DFT results

We ran HSE06 at r2SCAN's lattice on B on Si's site next to N on Si's site in diamond cubic Si (Fd-3m) (charge -1, C3v symmetry, local vibrational mode: the 2nd highest of 2, 2-fold degenerate) and found that its harmonic wavenumber (64-site cell, one k-point) is 677 cm-1.

We ran B2GP-PLYP-D3(BJ)//ωB97X-D3(BJ) on the electron-induced dipolar dissociation of gaseous InCl2(OSiH3) into Cl⁻ and InCl(OSiH3)⁺ (remark: not checked against measurements) and found that its thermochemical threshold energy at 0 K is 8.00 eV.

We ran B2GP-PLYP-D3(BJ)//ωB97X-D3(BJ) on the gas-phase electron-impact dissociative ionization OsF5 + e⁻ → F⁺ + OsF4 + 2e⁻ (remark: not checked against measurements; a ground state's spin is unsure) and found that its thermochemical threshold energy at 0 K is 20.51 eV.

We ran PBEsol ΔSCF on r2SCAN+rVV10 geometries on a Ru atom (bonded to 7 C, and to 2 Al of the surface) of intact adsorbed tricarbonyl(1,3-cyclohexadiene)ruthenium on bare RuAl(110) (coverage 1.00 per nm²) (remark: not checked against measurements; less sure for a transition metal in a compound) and found that its core-level Ru 3d5/2 binding-energy shift (relative to Ru bonded to 7 C in gaseous Ru(chd)(CO)3, after adding the adsorbate-free surface's work function) is -2.21 eV.

When Sb on Al's site in α-Al2O3 (R-3c) (charge -3, spin 1/2, about C1 symmetry, nucleus: O with 3 Al at 1.77 to 1.92 Å and 1 Sb at 2.12 Å, 2.12 Å from the atom with the most spin) is calculated with DD-PBE0 on HSE06 geometries (remark: this charge is never the stable one), the isotropic ¹⁷O hyperfine coupling a is -22.7 MHz, the axial ¹⁷O hyperfine coupling b (A∥ = a + 2b) is -6.79 MHz, the quadrupole coupling eQVzz/h of ¹⁷O is -2.20 MHz and the net spin on the atom (in its Voronoi cell) is 0.050 electrons.

We ran B2GP-PLYP-D3(BJ)//ωB97X-D3(BJ) on the gas-phase dissociative electron attachment e⁻ + GeEtCl2 → GeCl2⁻ + C2H5 (remark: not checked against measurements) and found that its thermochemical threshold energy at 0 K is -0.25 eV.

We ran r2SCAN on a Ga atom (bonded to 5 O; 3.87 Å from the defect) at interstitial H (charge -1; as a hydroxyl; nearest metals Ga at 2.6 Å, Ga at 2.6 Å, Ga at 2.8 Å, Ga at 2.9 Å and Ga at 3.1 Å) in am-Ga2O3 (remark: such values missed their lab check; a learned potential made the glass; metals trap two of the electrons, and in HSE06 such forms are almost never as stable as charge +1; includes a lasting rearrangement of the glass) and found that its quadrupole coupling C_Q of ⁷¹Ga is 8.4 MHz and its field-gradient asymmetry η is 0.39.

We ran r2SCAN on r2SCAN+rVV10 geometries on an I atom (bonded to Si) of intact adsorbed SiH2I2 on Ir(111), with a quarter layer of O in fcc hollows (2×2) (coverage 0.98 per nm²) (remark: at best metastable, as a reacted form is lower; a charge-transfer final state, so the main line may lie higher) and found that its Bader charge of I (with the core hole, counting its charge) is 0.04 e and its adsorbate's gain of Bader electrons with the core hole (which overstates the charge transfer) is 0.57.

We ran r2SCAN on rock salt AlN with compensating vacancies on 2.08% of the cation sites and compensating vacancies on 2.08% of the N sites (stress-free, Al47N47 cell) (remark: the same calculation in r2SCAN+rVV10 missed its lab check) and found that its energy relative to the wurtzite phase is 282.8 meV per formula unit.

When the reaction N2(g) → N2* (addition to dangling bonds; one N atom bonds to each site) at an atom of a step's edge and a top atom bonded to it (bare C and bare Si) on otherwise H-covered 4H-SiC(0001) with bilayer steps (2.62 nm² cell) is calculated with HSE06-D3(BJ)//r2SCAN+rVV10 (remark: not checked against measurements), the adsorption energy before reaction (negative if bound) is -0.26 eV and the reaction energy (from the separated reactants to the product) is 0.83 eV.

We ran ωB97M-V//ωB97X-D3(BJ) on gaseous ZrCp2Cl (name: chlorobis(cyclopentadienyl)zirconium) (remark: not checked against measurements; a ground state's spin is unsure) and found that its adiabatic electron affinity is 0.48 eV and its anion vertical detachment energy is 0.58 eV.

We ran r2SCAN+rVV10 on a surface O atom (bonded to 2 Ti and 4 Sr; 2.0 Å below the surface's top heavy atom; one of 16 alike) of bare tetragonal SrTiO3(001), SrO-ended (remark: the real surface's full reconstruction is left out) and found that its bond length O-Ti is 1.95 Å, its shortest bond length O-Sr is 2.56 Å and its longest bond length O-Sr is 2.82 Å.

When the reaction HCOOH* → COOH* + H* on Ru(0001) precovered with 1.3 (EtCp) per nm² (1.59 nm² cell) is calculated with harmonic transition-state theory on rev-vdW-DF2 (remark: this method missed its lab check on clean surfaces' barriers; any barrier to entering the layer is left out), the log10 of the reaction probability per collision from the gas (300 °C, if the layer doesn't block it) is 0.0.

When gaseous ReI2⁺ (quintet, cation of: rhenium diiodide) is calculated with ωB97X-D3(BJ), the zero-point energy is 0.035 eV.

We ran a collision-limit estimate on r2SCAN-D4//PBE0-D3(BJ) on the gas-phase reaction Al(SiH3)3 → Al(SiH3)2 + SiH3 (remark: not checked against measurements) and found that its log10 of an upper bound on the high-pressure rate constant in s⁻¹ (200 °C) is -11.5, its log10 of an upper bound on the high-pressure rate constant in s⁻¹ (300 °C) is -6.5 and its log10 of an upper bound on the high-pressure rate constant in s⁻¹ (400 °C) is -3.0.

When the reaction Ti(N(CH3)2)2Cl2* + AlH(CH3)2* → Ti(N(CH3)2)2Cl* + AlH(CH3)2Cl* on Al-terminated γ-TiAl(110) is calculated with rev-vdW-DF2 (remark: the saddle is only one stage's, and another may be higher; DFT didn't follow the whole path), the Ti-Cl distance in the transition state (breaking bond) is 2.40 Å, the Cl-Al distance in the transition state (forming bond) is 3.09 Å, the magnitude of the transition state's imaginary frequency (rigid slab) is 82 cm-1, the net Bader charge on the adsorbate in the transition state is -1.84 e and the zero-point correction to the forward barrier is 0.03 eV.

We ran LDA on layered hexagonal GaN held planar, containing substitutional oxygen on 6.25% of anion sites compensated by vacancies on 2.08% of cation sites (stress-free, Ga47N45O3 cell) (remark: not checked against measurements) and found that its energy relative to the wurtzite phase is 446.1 meV per formula unit.

We ran r2SCAN+rVV10 on wurtzite AlN with 33.3% Sc on the cation sublattice ((0001) film at +1% biaxial strain, one quasi-random Al32Sc16N48 cell) (remark: not checked against measurements) and found that its lattice constant a is 3.294 Å and its lattice constant c is 4.929 Å.

When polar orthorhombic (Pca21) ZrO2 with N on 3.12% of the anion sites and compensating vacancies on 1.56% of the O sites ((001) film at +2% biaxial strain, Zr32O61N2 cell, single domain, axis 1 the long one and 3 along the polarization as counted from fluorite) is calculated with r2SCAN+rVV10 (remark: not checked against measurements), the piezoelectric constant e33 is -1.87 C/m², the piezoelectric constant e31 is -2.60 C/m², the piezoelectric constant e32 is -1.93 C/m², the piezoelectric constant e15 is -0.46 C/m² and the piezoelectric constant e24 is 0.56 C/m².

We ran ωB97M-V//r2SCAN+rVV10 on the etch reaction ZnCl2(s) + 2 Hacac(g) → Zn(acac)2(g) + 2 HCl(g) of bulk crystalline ZnCl2 (Pna21) (remark: only r2SCAN+rVV10 has a lab check's verdict) and found that its overall reaction energy per atom removed is 1.76 eV.

We ran r2SCAN on an O atom (bonded to 3 In and 1 Zn; 3.53 Å from the defect) at an O vacancy (charge 0; the missing O was bonded to 3 In; nearest metals In at 1.8 Å, In at 1.8 Å, In at 2.1 Å, Ga at 3.6 Å and Zn at 3.7 Å) in amorphous 3:1:2 indium-gallium-zinc oxide (remark: not checked against measurements; a learned potential made the glass; with the core hole its sign may differ) and found that its initial-state O 1s binding-energy shift (relative to its element's mean in the defect-free film) is -0.16 eV and its initial-state O 1s binding-energy shift (relative to the same atom without the defect) is -0.09 eV.

When the gas-phase dissociation TaO2F⁻ → TaOF + O⁻ is calculated with ωB97M-V//ωB97X-D3(BJ) (remark: not checked against measurements; spin-contaminated), the dissociation energy at 0 K is 7.89 eV.

When Ru substituting for one Rh atom in the first layer of the Rh(111) surface is calculated with RPBE on rescaled rev-vdW-DF2 geometries (remark: the same calculation in rev-vdW-DF2 missed its lab check on pure metals), the substitution energy (Ru taken from solid Ru, Rh returned to solid Rh) is 0.31 eV and the segregation energy (from the like site 4.3 Å deep, negative if this site is favored) is 0.28 eV.

When CHCC(a) → CCC(a) + H(a) on the Ni(111) facet is calculated with rev-vdW-DF2, the C-H distance in the transition state (breaking bond) is 1.62 Å, the magnitude of the transition state's imaginary frequency (rigid slab) is 946 cm-1, the net Bader charge on the adsorbate in the transition state is -0.94 e and the zero-point correction to the forward barrier is -0.15 eV.

We ran scalar-relativistic ωB97M-V on a free pair of neutral iron and hafnium atoms (lowest electronic state found, relative to the separate atoms) (remark: not checked against measurements) and found that its interaction energy (0.3 Å apart) is 10259.0 eV, its interaction energy (0.35 Å apart) is 6802.7 eV, its interaction energy (0.4 Å apart) is 4592.7 eV, its interaction energy (0.45 Å apart) is 3181.5 eV, its interaction energy (0.5 Å apart) is 2266.1 eV and its interaction energy (0.6 Å apart) is 1215.0 eV.

When a vacancy of O next to a vacancy of Zr in HfZrO4 (Pc) (an ordered alloy, in its lowest form at each charge) is calculated with HSEsol (remark: not checked against measurements), the relaxation volume (charge -2, Fermi level at the valence band top) is 5.9 Å³, the relaxation volume (charge -2, Fermi level at the conduction band bottom) is 1.4 Å³, the slope of the formation energy with tensile biaxial strain in the (001) plane (charge -2, Fermi level at the valence band top) is 1 meV/% and the slope of the formation energy with tensile strain under uniaxial stress along [100] (charge -2, Fermi level at the valence band top) is 25 meV/%.

We ran HSE06 on r2SCAN+rVV10 geometries on zinc blende Al0.75Sc0.25N with Si on 12.5% of the cation sites and compensating vacancies on 4.17% of the cation sites (stress-free, one quasi-random Al28Sc12Si6N48 cell) (remark: not checked against measurements) and found that its energy relative to the wurtzite phase is 89.7 meV per formula unit.

When the surface step Ta(CH3)2* + H* ⟶ Ta(CH3)* + CH4* on Al3Ta(110) terminated by Al is calculated with RPBE//rev-vdW-DF2 (remark: a lower minimum lies just before the saddle), the activation barrier from the separately adsorbed reactants is 0.70 eV.

We ran r2SCAN+rVV10 on pseudomorphic Pt/Ir(110) (3 monolayers) and found that its work function is 5.52 eV, its shortest distance from the first layer to substrate Ir is 2.72 Å, its Bader charge per atom of the first layer is -0.07 e, its magnitude of the top layer's Hirshfeld spin moment per atom is 0.02 μB and its top layer's d-band centre relative to the Fermi level is -2.25 eV.

When a free-standing HfO2 slab (parent phase: polar orthorhombic Pca21, orientation: (101), cation layers: 8) (polar axis c, at -3% biaxial strain, with 1 × (OH⁻ added on the positive face and H⁺ added on the negative face) per 34 Å² cell) is calculated with LDA on r2SCAN+rVV10 geometries (remark: not checked against measurements), the surface energy (mean of both faces, relative to the equally strained crystal and free H2O at 0 K) is 1.29 J/m2, the energy relative to the bulk monoclinic (P21/c) phase without strain and free H2O at 0 K is 436.1 meV per cation and the energy of the equally strained crystal that it was cut from relative to the bulk monoclinic (P21/c) phase without strain is 91.5 meV per cation.

When a lone copper adatom at a close-packed step on Cu(100) whose edge has tantalum in every second site is calculated with transition-state theory on RPBE with PBEsol's prefactor (remark: the same calculation in r2SCAN+rVV10 missed its lab check on barriers; the added element's arrangement is assumed), the rate per path of hopping along the step's foot (25 °C) is 2.1e+10 s⁻¹ and the rate per path of hopping along the step's foot (100 °C) is 5.8e+10 s⁻¹.

We ran HSE06 on the point defect Fe_{i} in zinc-blende aluminium phosphide (F-43m) (remark: a lower state may be missing; this method missed its lab check on levels) and found that its zero phonon line (electron capture at charge +2) is 1.63 eV, its relaxation energy (electron capture at charge +2) is 0.21 eV, its mean phonon energy (electron capture at charge +2) is 45 meV, its lower bound on the Huang Rhys factor (electron capture at charge +2) is 4.6, its classical barrier to nonradiative capture (electron capture at charge +2) is 2.43 eV and its emission peak if radiative (electron capture at charge +2) is 1.42 eV.